Simulation summary

Task: estimate the rev-vdW-DF2 result for W(CH3C(CH2)(CH3)N)((CH3)3CN) adsorbed on W(110) (remark: a ligand is bound by another atom than usual).
Answer: shortest tungsten-tungsten bond from adsorbate to surface 2.47 Å, shortest adsorbate-to-substrate C–W bond distance 2.29 Å, shortest adsorbate-to-substrate H–W bond distance 2.06 Å, shortest adsorbate-to-substrate N–W bond distance 2.07 Å, r(C–H) within the adsorbate 1.15 Å and longest intra-adsorbate C-C bond length 1.55 Å